Simulation summary

| crystal | space group | system | method | remark | result | expt. |
|---|---|---|---|---|---|---|
| (010) orthorhombic CoPt₂Cu₄ surface | Immm | 9.0 Å thin film | r²SCAN | - | near-Fermi-level density of states (DOS, window half-width ≈ 0.2 eV) 0.500 states/eV per atom; spin polarization near E_F -27.13 %; largest atomic spin magnetic moment 2.284 μB | - |
| monoclinic Al₂Ge₂O₇ | P2₁/m | point defect In_{Ge} (site 1 of 2), substitution level 1/8 | r²SCAN+rVV10 | - | total spin moment per cell 1 μB; largest atomic spin magnetic moment 0.434 μB | - |
| monoclinic ZrPt₄S₅Se₅ | Cm | nanosheet, layer number N = 1 | HSE06+D3(BJ) | doubtful | electron affinity 4.59 eV | - |
| tetragonal RbNiC₂N₂Cl | I4/mmm | - | PBEsol+SOC | - | largest atomic spin magnetic moment 1.463 μB; maximum on-site orbital magnetic moment (absolute value) 0.100 μB | - |
| BaIr2Sn2 | P4/nmm | - | GGA-PBEsol | - | cell volume per atom 22.7 Å3/atom | - |
| (110) tetragonal Sc₅Ir₄Pd surface | P4/mmm | 4.5 Å thin film | BEEF-vdW | - | calculated bandgap energy 0.00 eV | - |
| rhombohedral LaGaO3 | R-3c | - | HSE | - | calculated widest gap in the density of states around E_F 5.472 eV; calculated energy separation between the highest filled and lowest empty states 5.472 eV | LaGaO3 (orthorhombic perovskite, Pnma): band gap = 4.4 eV |
| PdZn3 | Pm-3m | - | GGA-PBEsol | - | cell volume per atom 13.7 Å3/atom | - |
| monoclinic At₂Br | C2 | nanosheet, layer number N = 1 | HSE06+D3(BJ) | - | calculated bandgap energy 1.89 eV | - |
| RbKCl2 | Fm-3m | - | PET-OMAD-S+D3(BJ) (machine-learned potential) | without LO-TO splitting | maximum zone-center phonon frequency (no LO-TO splitting) 147 cm⁻¹ | - |
| tetragonal SrLa₃Zn₂ | P4/mmm | point defect Cu_{Zn}, substitution level 1/8 | GGA-PBEsol | doubtful | total spin moment per cell 0.933 μB | - |
| hexagonal MnAl₂Si | P6₃/mmc | point defect Fe_{Al}, substitution level 1/16 | mBEEF | doubtful | near-Fermi-level density of states (DOS, window half-width ≈ 0.4 eV) 0.433 states/eV per atom; spin polarization near E_F -10.59 %; total spin moment per cell 4.969 μB; largest atomic spin magnetic moment 2.569 μB | - |
| orthorhombic YNiO₃ perovskite | - | point defect Pd_{Y}, substitution level 1/8 | r²SCAN | - | total spin moment per cell 9 μB | - |
| (110) tetragonal Sc₂FeAg surface | P4/mmm | 8.8 Å thin film | DFT-LDA | doubtful | electron work function 4.00 eV | - |
| orthorhombic La₃Ni₃Ge₂ | Cmcm | - | r²SCAN | - | cell parameter a 4.235 Å; unit-cell edge length b 10.30 Å; c-axis lattice parameter 16.27 Å; crystallographic density D_x 6.905 g/cm^3; mean nearest-neighbor separation 2.603 Å; shortest nearest-neighbor distance 2.367 Å | - |
| In₈Te₂Se₃S₃ | - | point defect In_{Se} (q = 0) (site 2 of 3) in a sheet, vs. pure elements, 32 atoms/cell | HSE | doubtful: it includes the strain energy of another functional's geometry | formation energy 2.83 eV | - |